Q: What does RPBE//rev-vdW-DF2 give for the reaction Al(N(CH3)2)2(iPr-amd)* → Al(N(CH3)2)(iPr-amd)* + N(CH3)2* on Al/Co-terminated CoAl(110) (iPr-amd: N,N'-diisopropylacetamidinate)?
A: The transition-state energy referenced to the vapor-phase reactant is 1.06 eV.

Task: estimate the optB88-vdW//rev-vdW-DF2 result for the reaction Ru(cymene)(chd)* → Ru(cyclo[C(C(CH3)2)CHCHC(CH3)CHCH])(chd)* + H* on Ru(0001) precovered with 5.0 H per nm² (1.59 nm² cell, chd: 1,3-cyclohexadiene, cymene: p-cymene) (remark: the same calculation in rev-vdW-DF2 missed its lab check on clean surfaces' barriers; the search may have missed a lower arrangement of the layer; any barrier to entering the layer is left out).
Answer: transition-state energy referenced to the vapor-phase reactant -1.28 eV

Q: What does RPBE//rev-vdW-DF2 give for the reaction SiF4* → SiF3* + F* on W(110) (remark: DFT didn't follow the whole path)?
A: The transition-state energy referenced to the vapor-phase reactant is 0.68 eV.

Q: What does RPBE//rev-vdW-DF2 give for N$_2$H$_4$(a) → NH$_2$NH(a) + H(a) on the Rh(111) surface with a preadsorbed chlorine density of 4.0 atoms/nm² (1.01 nm² cell) (remark: any barrier to entering the layer is left out)?
A: The transition-state energy referenced to the vapor-phase reactant is 0.53 eV.

Task: estimate the RPBE//rev-vdW-DF2 result for Si$_2$H$_6$(a) → SiH$_3$SiH$_2$(a) + H(a) on the Mo(110) surface with a preadsorbed oxygen density of 10.7 atoms/nm² (1.12 nm² cell) (remark: the layer has a lower arrangement that the search missed; the barrier may be too low, as DFT didn't follow the whole path; any barrier to entering the layer is left out).
Answer: transition-state energy referenced to the vapor-phase reactant 0.68 eV

Q: What does rev-vdW-DF2 give for the reaction Ir(EtCp)(cod)* → Ir(cyclo[C(CHCH3)CHCHCHCH])(cod)* + H* on Ir(111) precovered with 3.7 NH per nm² (1.61 nm² cell, cod: 1,5-cyclooctadiene) (remark: this method missed its lab check on clean surfaces' barriers; the search may have missed a lower arrangement of the layer; any barrier to entering the layer is left out)?
A: The transition-state energy referenced to the vapor-phase reactant is -0.13 eV.

Task: estimate the RPBE//rev-vdW-DF2 result for the reaction HiPr-amd* → iPr-amd* + H* on Co/Si-terminated CoSi2(110) (HiPr-amd: N,N'-diisopropylacetamidine, iPr-amd: N,N'-diisopropylacetamidinate).
Answer: transition-state energy referenced to the vapor-phase reactant 0.87 eV

Q: What does RPBE//rev-vdW-DF2 give for the reaction Al(CH3CH(CH2)CH3)3* → Al(CH3CH(CH2)CH3)2* + CH3CH(CH2)CH3* on Al-terminated θ-CuAl2(001) precovered with 1.1 acac per nm² (1.83 nm² cell, acac: acetylacetonate) (remark: the barrier may be too high, as the path starts above the reactants' lowest state; the layer rearranges into a higher form than its reference, and a lower one may exist)?
A: The transition-state energy referenced to the vapor-phase reactant is 1.08 eV.

Q: What does r²SCAN+rVV10//rev-vdW-DF2 give for the reaction NbH3Cp2* → NbH2Cp2* + H* on Si-terminated NbSi2(10-12) precovered with 4.9 I per nm² (2.05 nm² cell) (remark: the same calculation in rev-vdW-DF2 missed its lab check on clean surfaces' barriers; the barrier may be far too high, as the path may not begin at the reactant's lowest pose; the layer rearranges into a higher form than its reference, and a lower one may exist)?
A: The transition-state energy referenced to the vapor-phase reactant is 0.98 eV and the transition-state energy relative to that on the clean surface, both referenced to the gas phase is 2.37 eV.

Task: estimate the rev-vdW-DF2 result for the reaction AlH3(N(CH3)3)* → AlH2(N(CH3)3)* + H* on Al/Ni-terminated NiAl(110) precovered with 22.4 Ni per nm² (0.94 nm² cell) (remark: this method missed its lab check on clean surfaces' barriers).
Answer: transition-state energy referenced to the vapor-phase reactant -3.09 eV and transition-state energy relative to that on the clean surface, both referenced to the gas phase -1.24 eV

Task: estimate the optB88-vdW//rev-vdW-DF2 result for the reaction TiCpCl3* → Ti(cyclo[CCHCHCHCH])Cl3* + H* on Si-terminated C54-TiSi2(111) precovered with 8.8 Cl per nm² (1.36 nm² cell) (remark: the same calculation in rev-vdW-DF2 missed its lab check on clean surfaces' barriers; the barrier may be too high, as the path starts above the reactants' lowest state; the surface itself rearranges; counts from the reactant's rearranged layer; the top may be too high, as its layer is in a higher form than the reactant's; the search may have missed a lower arrangement of the layer; may include a further rebuilding of the surface).
Answer: transition-state energy referenced to the vapor-phase reactant 1.78 eV and transition-state energy relative to that on the clean surface, both referenced to the gas phase 1.45 eV

Task: estimate the RPBE//rev-vdW-DF2 result for the reaction Ni(dmap)2* → Ni(dmap)* + dmap* on Ni(111) (dmap: 1-dimethylamino-2-propoxide) (remark: DFT didn't follow the whole path).
Answer: transition-state energy referenced to the vapor-phase reactant 0.99 eV

Q: What does RPBE//rev-vdW-DF2 give for the reaction cyclo[CH(SiI$_3$)CHCHCHCH]* → (Cp)* + SiI$_3$* on Si-terminated TaSi$_2$(10-12)?
A: The transition-state energy referenced to the vapor-phase reactant is 1.16 eV.

Task: estimate the rev-vdW-DF2 result for SiHI$_3$* → SiI$_3$* + H* on the Si-terminated tetragonal WSi$_2$(112) surface (remark: this method missed its lab check; further bonds break past the saddle).
Answer: transition-state energy referenced to the vapor-phase reactant -0.55 eV

Q: What does RPBE//rev-vdW-DF2 give for SiH$_3$CH$_3$_ads → SiH$_2$CH$_3$_ads + H_ads on silicon-terminated NiSi$_2$(111)?
A: The transition-state energy referenced to the vapor-phase reactant is 1.02 eV.

Q: What does r²SCAN+rVV10//rev-vdW-DF2 give for acac transfer from adsorbed Al(acac)(CH$_3$)$_2$ to the Al/Ir-terminated IrAl(110) surface to leave adsorbed Al(CH$_3$)$_2$ (acac: acetylacetonate) (remark: the same calculation in rev-vdW-DF2 missed its lab check; the saddle has no imaginary mode on a rigid slab; the barrier may be far too high, as the path may not begin at the reactant's lowest pose; DFT didn't follow the whole path)?
A: The transition-state energy referenced to the vapor-phase reactant is -0.98 eV.

Task: estimate the RPBE//rev-vdW-DF2 result for cyclo[CH(SiH$_3$)CHCHCHCH]_ads → Cp_ads + SiH$_3$_ads on the Si-terminated (011) facet of RhSi (MnP prototype, cell axes b < a < c) (remark: it probably has a faster way to split; only an estimate, as no saddle converged).
Answer: transition-state energy referenced to the vapor-phase reactant 0.17 eV

Task: estimate the RPBE//rev-vdW-DF2 result for Rh(CH$_2$CHCH$_2$)$_3$(a) → Rh(CH$_2$CHCH$_2$)$_2$(CH$_2$CHCH)(a) + H(a) on RhAl(110)-Al/Rh (remark: the barrier may be too low, as DFT didn't follow the whole path).
Answer: transition-state energy referenced to the vapor-phase reactant 1.12 eV

Task: estimate the rev-vdW-DF2 result for MoO$_2$I$_2$* → MoO$_2$I* + I* on the Si-terminated tetragonal MoSi$_2$(112) surface (remark: this method missed its lab check; the barrier may be too low, as DFT didn't follow the whole path).
Answer: transition-state energy referenced to the vapor-phase reactant -3.22 eV

Task: estimate the RPBE//rev-vdW-DF2 result for the reaction Cu(hfac)(vtms)* → Cu(vtms)* + hfac* on Cu(111) (hfac: hexafluoroacetylacetonate, vtms: vinyltrimethylsilane, SiC5H12) (remark: the top lies below the separated reactants or products).
Answer: transition-state energy referenced to the vapor-phase reactant 0.83 eV

Q: What does RPBE//rev-vdW-DF2 give for SiH$_3$I(a) → SiH$_3$(a) + I(a) on Ti$_5$Si$_3$(0001)-Si/Ti (remark: its magnetic state may differ from rev-vdW-DF2's; the program warned about an electronic state; it probably has a faster way to split)?
A: The transition-state energy referenced to the vapor-phase reactant is -1.44 eV.

Q: What does RPBE//rev-vdW-DF2 give for the reaction Ni(iPr-dad)2* → Ni(iPr-dad)* + iPr-dad* on Ni/Si-terminated NiSi(111) (iPr-dad: 1,4-diisopropyl-1,4-diazabutadiene) (remark: the path may rise further; only an estimate, as no saddle converged)?
A: The transition-state energy referenced to the vapor-phase reactant is 1.22 eV.

Task: estimate the optB88-vdW//rev-vdW-DF2 result for the bond scission step SiH$_2$Cl$_2$* → SiHCl$_2$* + H* on the Co/Si-terminated (100) facet of CoSi at an initial coverage of 8.5 Cl* per nm² (1.17 nm² cell) (remark: the same calculation in rev-vdW-DF2 missed its lab check on clean surfaces' barriers; the surface itself rearranges; getting through the layer probably has a higher barrier; the top lies below the separated reactants or products).
Answer: transition-state energy referenced to the vapor-phase reactant 0.69 eV

Q: What does optB88-vdW//rev-vdW-DF2 give for Si$_2$H$_6$* decomposition to 2 SiH$_3$* over silicon-terminated TiSi(210) (axis convention b < c < a) (remark: the same calculation in rev-vdW-DF2 missed its lab check)?
A: The transition-state energy referenced to the vapor-phase reactant is -1.26 eV.

Q: What does optB88-vdW//rev-vdW-DF2 give for the reaction AlH3(N(CH3)3)* → AlH3* + N(CH3)3* on Al/Sc-terminated Al3Sc(111) precovered with 10.3 Sc per nm² (1.16 nm² cell) (remark: the same calculation in rev-vdW-DF2 missed its lab check on clean surfaces' barriers; further bonds break past the saddle)?
A: The transition-state energy referenced to the vapor-phase reactant is -2.18 eV.